Calculated properties

Compound, Symmetry, Method, Volume per atom [Å3/atom]
NbV2, P63/mmc, r2SCAN, 15.1
PtPd2Ag6, C2/m, PET-OMat-S (machine-learned potential), 16.9
ZrInAl2, I-4m2, PET-MAD-S 1.6 (machine-learned potential), 18.8
LaLuCu2O5, Cm, MACE-MPA-0 (machine-learned potential), 13.1
Rb3NbSeSTe2, Cm, r2SCAN, 39.8
TaMn5Al4, P4/mmm, PBEsol, 12.7
NiSn2, Pnma, r²SCAN+rVV10, 19.7
Zr3Hf2TiGe2P, Amm2, mBEEF, 18.3
Fe5CoPt4, Pmmm, PBEsol, 12.9
TiNi2Al, Fm-3m, vdW-DF2, 13.5
ZrTaW2C4, P2_1/m, PBEsol, 11.0
Ti2VGe2, P4/mbm, PET-OMat-S (machine-learned potential), 15.5
LaZnAl, Imm2, PBEsol, 22.2
Ba2LuScAu2Te6, C2/m, r²SCAN0, 31.0
Co2IrNi3GeSi5, Pmm2, r2SCAN, 11.9
TiAl3Cu, Cm, PBEsol, 14.9